Crystal & Space group & Functional & Result \\
\hline
Ge2BiSbTe5 & Cm & DFT (PBEsol) & average distance from Te to its 4 nearest neighbors 3.002 Å \\
triclinic Cu2In2STe2Se & P1 & DFT (PBE) & average distance from Te to its 4 nearest neighbors 2.720 Å \\
Cd4Zn2TeS5 & C2 & DFT (PBEsol) & average distance from Te to its 4 nearest neighbors 2.674 Å; average distance from S to its 4 nearest neighbors 2.474 Å \\
orthorhombic Li2Ga2TeSe3 & Fmm2 & DFT (PBEsol) & average distance from Te to its 4 nearest neighbors 2.647 Å \\
monoclinic Cd5HgS3Te3 & Pm & DFT (PBE) & average distance from Te to its 4 nearest neighbors 2.842 Å \\
monoclinic Mg2Cd2Te3Se & C2 & DFT (PBEsol) & average distance from Te to its 4 nearest neighbors 2.794 Å; average distance from Se to its 4 nearest neighbors 2.625 Å \\
monoclinic Ge2BiSbTe4Se & Cm & DFT (PBEsol) & average distance from Te to its 4 nearest neighbors 2.986 Å; average distance from Se to its 4 nearest neighbors 2.854 Å \\
Ag2As2S3Te3 & Cm & DFT (PBE) & average distance from Te to its 4 nearest neighbors 2.839 Å \\
monoclinic Cd2Zn4S3Te3 & Cm & r2SCAN meta-GGA & average distance from Te to its 4 nearest neighbors 2.694 Å \\
monoclinic Ge2BiSbTeSe4 & Cm & DFT (PBEsol) & average distance from Te to its 4 nearest neighbors 2.963 Å; average distance from Se to its 4 nearest neighbors 2.826 Å \\
monoclinic Cd12Se9Te2S & Cm & DFT (PBE) & average distance from Te to its 4 nearest neighbors 2.827 Å; average distance from S to its 4 nearest neighbors 2.580 Å \\